{"compound": "amorphous SiO2 with a surface OH concentration of 4.1 × 10¹⁴ cm⁻²", "system": "etch step (*O)3SiF + HF(g) + iPrOH(g) → (*O)2SiF2 + *OH + CH3(CH(CH3)(OH))(g) (HF breaking the Si-O back bond, with iPrOH as the proton's relay), at the Si that starts bonded to F at 1.58, O at 1.60, O at 1.61 and O at 1.63 Å, whose 1.61 Å bond breaks, 1.45 nm² cell", "method": "r2SCAN+rVV10", "remark": "this method missed its lab check on barriers; a higher saddle may lie on the way; one patch of a glass that a learned potential made; one site of one small amorphous model; the reference surface relaxed to a lower form; the surface is metastable, as it has a lower form", "activation energy from the adsorbed state [eV]": 0.96}
{"compound": "β-Si3N4(0001) terminated with 6.0 NH2 and 6.0 NH groups per nm²", "system": "reaction N-Zr(NH2)(NMe2)2* + NH3 → N-Zr(NH2)2(NMe2)* + HNMe2 (co-reactant's ligand exchange; following N-H* + Zr(NMe2)4 → N-Zr(NMe2)3* + HNMe2 and then N-Zr(NMe2)3* + NH3 → N-Zr(NH2)(NMe2)2* + HNMe2; the grafted Zr is bonded to one NH and one NH2 of the surface), 1.50 nm² cell", "method": "HSE06-D3(BJ)//r2SCAN+rVV10", "remark": "r2SCAN+rVV10 missed its lab check on barriers", "activation energy from the adsorbed state [eV]": 0.86, "energy of the transition state with respect to the infinitely separated reactants [eV]": 0.27, "activation barrier for the reverse reaction, starting from the adsorbed products [eV]": 0.76, "overall ΔE‡ including the desorption step (greatest rise from any state to any that follows it) [eV]": 0.92}
{"compound": "Ge(100)-(2×1):H with one H per dimer atom", "system": "etch step (*Ge)2(*GeH)GeBr + HCl(g) → (*Ge)2GeBrCl + *GeH2 (HCl breaking the Ge-Ge dimer bond), 1.28 nm² cell", "method": "HSE06-D3(BJ)//r2SCAN+rVV10", "remark": "r2SCAN+rVV10 missed its lab check on barriers; a lower path may exist", "activation energy from the adsorbed state [eV]": 1.63, "E_TS (relative to separated reactants) [eV]": 1.34, "back-reaction barrier [eV]": 1.27}